crystal & symmetry & case & method & mean density of states in a window of roughly ±0.2 eV centred on E$_{F}$ [states/eV per atom] \\
\hline
Co$_{2}$NiSi$_{5}$V & Imm2 & (100) face, film 5.6 angstroms in thickness & r2SCAN meta-GGA & 0.472 \\